Computed values

| Formula | Space group | Functional | Result |
|---|---|---|---|
| Ga2TeSeS | Cc | r2SCAN+rVV10 | average Bader volume of Ga 15.1 Å³; average Bader volume of Te 38.0 Å³; average Bader volume of Se 32.0 Å³; average Bader volume of S 31.5 Å³ |
| monoclinic K2S6Sc2Te | #12 | r2SCAN+rVV10 | dNN(Sc–S) 2.60 Å; dNN(Te–S) 2.64 Å; dNN(K–S) 3.15 Å |